First-principles data

formula; space group; system; method; remark; result
cubic Sc2O3; Ia-3; Al on Sc's site, on the Sc site with 6 O neighbours at a mean 2.12 Å, net spin 1 μB at charge +1 and 0 μB at charge 0, in a metastable form at charge +1; HSE06; such energies were too low in their lab check; "vertical PL energy, conduction band electron captured by the defect at q = +1 3.94 eV; vertical photoionisation energy for hole release from charge state +1 1.77 eV"
corundum (aluminum(III) oxide); -; vacancy–magnesium defect pair (V_O–Mg_Al), net spin 1 μB at charge 0 and 0 μB at charge -1; DD-r2SCAN; such values missed their lab check; "vertical PL energy, conduction band electron captured by the defect at q = 0 2.63 eV; E_opt (vertical), electron photoionization to the conduction band from charge -1 5.97 eV; Eem^vert (h⁺ capture, initial q = -1) 4.18 eV; vertical photoionisation energy for hole release from charge state 0 7.52 eV"
w-aluminium nitride; -; vanadium on the aluminum site, net spin 2 μB at charge 0 and 3 μB at charge -1; DD-r2SCAN; such values missed their lab check; "vertical PL energy, conduction band electron captured by the defect at q = 0 0.73 eV; E_opt (vertical), electron photoionization to the conduction band from charge -1 2.43 eV; Eem^vert (h⁺ capture, initial q = -1) 4.22 eV; vertical photoionisation energy for hole release from charge state 0 5.92 eV"
wurtzite ZnO; P63mc; Ru on Zn's site, net spin 1 μB at charge +3 and 0 μB at charge +2; r2SCAN; "one charge would lose its carrier to a band; such energies were too low in their lab check"; "vertical PL energy, conduction band electron captured by the defect at q = +3 0.89 eV; vertical photoionisation energy for hole release from charge state +3 0.37 eV"
diamond cubic Si; Fd-3m; Ge on Si's site next to Te on Si's site, net spin 1 μB at charge +1 and 0 μB at charge 0; HSE06; "depends on the cell's size; such energies were too low in their lab check"; "vertical PL energy, conduction band electron captured by the defect at q = +1 0.11 eV; E_opt (vertical), electron photoionization to the conduction band from charge 0 0.14 eV; Eem^vert (h⁺ capture, initial q = 0) 1.00 eV; vertical photoionisation energy for hole release from charge state +1 1.03 eV"
monoclinic ZrO2; P21/c; Ba on Zr's site, net spin 1 μB at charge -1 and 0 μB at charge -2; HSE06; "one charge is never the lowest (negative U); such energies were too low in their lab check"; "vertical PL energy, conduction band electron captured by the defect at q = -1 2.19 eV; E_opt (vertical), electron photoionization to the conduction band from charge -2 5.04 eV"
zinc-blende gallium monoarsenide; F-43m; copper on the gallium site, net spin 1 μB at charge -1 and 0 μB at charge -2; HSE06; such energies were too low in their lab check; "vertical PL energy, conduction band electron captured by the defect at q = -1 0.73 eV; E_opt (vertical), electron photoionization to the conduction band from charge -2 0.92 eV; Eem^vert (h⁺ capture, initial q = -2) 0.43 eV; vertical photoionisation energy for hole release from charge state -1 0.62 eV"
antiferrodistortive strontium titanium trioxide; -; copper on the titanium site, net spin 0 μB at charge +1 and 1 μB at charge 0; HISS; "a lower electronic state was found; depends on the cell's size; may include a distortion of the host itself; such values missed their lab check"; "vertical PL energy, conduction band electron captured by the defect at q = +1 1.68 eV; vertical photoionisation energy for hole release from charge state +1 2.37 eV"
zinc-blende GaP; F-43m; Mn on Ga's site, net spin 4 μB at charge 0 and 5 μB at charge -1; DD-r2SCAN; such values missed their lab check; "vertical PL energy, conduction band electron captured by the defect at q = 0 1.90 eV; E_opt (vertical), electron photoionization to the conduction band from charge -1 2.08 eV; Eem^vert (h⁺ capture, initial q = -1) 0.28 eV; vertical photoionisation energy for hole release from charge state 0 0.46 eV"
HfZrO4; Pc; Cr on Hf's site, net spin 3 μB at charge -1 and 4 μB at charge -2; DD-r2SCAN; such values missed their lab check; "vertical PL energy, conduction band electron captured by the defect at q = -1 0.25 eV; E_opt (vertical), electron photoionization to the conduction band from charge -2 3.19 eV"
baddeleyite-type hafnium(IV) oxide; -; vacancy–silicon defect pair (V_O–Si_Hf), on the O site with 3 Hf neighbours at a mean 2.08 Å, net spin 0 μB at charge -2 and 1 μB at charge -3, in a metastable form at charge -3; HSE06; "it has rearranged away from the named sites; one charge is never the lowest (negative U); the host also self-traps holes; such energies were too low in their lab check"; Eem^vert (h⁺ capture, initial q = -3) 4.37 eV
quartz (silicon(IV) oxide); P3221; phosphorus–magnesium defect pair (P_Si–Mg_Si), net spin 1 μB at charge +2 and 0 μB at charge +1; DD-r2SCAN; "it has rearranged away from the named sites; such values missed their lab check"; "vertical PL energy, conduction band electron captured by the defect at q = +2 6.36 eV; E_opt (vertical), electron photoionization to the conduction band from charge +1 9.86 eV; Eem^vert (h⁺ capture, initial q = +1) 0.72 eV; vertical photoionisation energy for hole release from charge state +2 4.22 eV"
wurtzite gallium mononitride; P63mc; magnesium–lithium defect pair (Mg_Ga–Li_Ga), net spin 1 μB at charge -2 and 0 μB at charge -3; r2SCAN; "the pair isn't bound at some charges; such energies were too low in their lab check"; "vertical PL energy, conduction band electron captured by the defect at q = -2 0.25 eV; E_opt (vertical), electron photoionization to the conduction band from charge -3 1.37 eV; Eem^vert (h⁺ capture, initial q = -3) 1.00 eV; vertical photoionisation energy for hole release from charge state -2 2.11 eV"
4H-carborundum; -; phosphorus–phosphorus defect pair (P_Si–P_C), on the hexagonal site of C and the quasi-cubic site of Si, net spin 1 μB at charge +1 and 0 μB at charge 0; DD-r2SCAN; "one charge is never the lowest (negative U); such values missed their lab check"; "vertical PL energy, conduction band electron captured by the defect at q = +1 0.24 eV; E_opt (vertical), electron photoionization to the conduction band from charge 0 1.72 eV; Eem^vert (h⁺ capture, initial q = 0) 1.78 eV; vertical photoionisation energy for hole release from charge state +1 3.26 eV"
rhombohedral lanthanum aluminium oxide; R-3c; aluminum-site vacancy, net spin 1 μB at charge -2 and 0 μB at charge -3; DD-r2SCAN; "one charge is never the lowest (negative U); such values missed their lab check"; "vertical PL energy, conduction band electron captured by the defect at q = -2 3.38 eV; E_opt (vertical), electron photoionization to the conduction band from charge -3 5.90 eV; Eem^vert (h⁺ capture, initial q = -3) 0.35 eV; vertical photoionisation energy for hole release from charge state -2 2.86 eV"
beta-Si3N4; P63/m; Al on Si's site next to Si on N's site, on the N site with 3 Si neighbours at a mean 1.73 Å, net spin 0 μB at charge 0 and 1 μB at charge -1, in a metastable form at charge -1; DD-r2SCAN; "one charge is never the lowest (negative U); the pair isn't bound at some charges; such values missed their lab check"; "vertical PL energy, conduction band electron captured by the defect at q = 0 0.70 eV; E_opt (vertical), electron photoionization to the conduction band from charge -1 3.45 eV; Eem^vert (h⁺ capture, initial q = -1) 3.50 eV; vertical photoionisation energy for hole release from charge state 0 6.25 eV"
C; Fd-3m; interstitial B, net spin 0 μB at charge -1 and 1 μB at charge -2, in a metastable form at charge -1; HISS; "the same atoms are lower as another defect; a lower electronic state was found; such values missed their lab check"; "vertical PL energy, conduction band electron captured by the defect at q = -1 0.41 eV; E_opt (vertical), electron photoionization to the conduction band from charge -2 1.10 eV; Eem^vert (h⁺ capture, initial q = -2) 4.92 eV; vertical photoionisation energy for hole release from charge state -1 5.61 eV"
diamond-cubic Ge; Fd-3m; S on Ge's site next to a vacancy of Ge, net spin 1 μB at charge -1 and 0 μB at charge -2; HSE06; "less sure for a partly filled level; depends on the cell's size; such energies were too low in their lab check"; "vertical PL energy, conduction band electron captured by the defect at q = -1 0.28 eV; E_opt (vertical), electron photoionization to the conduction band from charge -2 0.39 eV; Eem^vert (h⁺ capture, initial q = -2) 0.40 eV; vertical photoionisation energy for hole release from charge state -1 0.51 eV"
cubic Y2O3; Ia-3; Bi on Y's site, on the Y site with 6 O neighbours at a mean 2.28 Å, net spin 1 μB at charge -3 and 0 μB at charge -4; HSE06; "one charge is never the lowest (negative U); it has rearranged away from the named sites; the same atoms are lower as another defect; the host also self-traps holes; such energies were too low in their lab check"; Eem^vert (h⁺ capture, initial q = -4) 4.18 eV
beta-gallium sesquioxide; -; sodium on the gallium site, on the Ga site with 6 O neighbours at a mean 2.00 Å, net spin 1 μB at charge -1 and 0 μB at charge -2; DD-r2SCAN; such values missed their lab check; "vertical PL energy, conduction band electron captured by the defect at q = -1 1.89 eV; E_opt (vertical), electron photoionization to the conduction band from charge -2 4.57 eV"
rutile titanium(IV) oxide; -; platinum on the titanium site, net spin 2 μB at charge +2 and 1 μB at charge +1; HSE06; "the spin is unsure; depends on the cell's size; such energies were too low in their lab check"; vertical PL energy, conduction band electron captured by the defect at q = +2 1.94 eV
hafnon (hafnium(IV) silicate); -; nitrogen on the oxygen site, net spin 1 μB at charge 0 and 0 μB at charge -1; r2SCAN; such energies were too low in their lab check; "vertical PL energy, conduction band electron captured by the defect at q = 0 3.01 eV; E_opt (vertical), electron photoionization to the conduction band from charge -1 5.32 eV; Eem^vert (h⁺ capture, initial q = -1) 0.67 eV; vertical photoionisation energy for hole release from charge state 0 2.99 eV"
Si2N2O; Cmc21; Mn on Si's site, net spin 2 μB at charge +1 and 3 μB at charge 0; HISS; such values missed their lab check; "vertical PL energy, conduction band electron captured by the defect at q = +1 5.25 eV; E_opt (vertical), electron photoionization to the conduction band from charge 0 7.37 eV; Eem^vert (h⁺ capture, initial q = 0) 0.06 eV; vertical photoionisation energy for hole release from charge state +1 2.18 eV"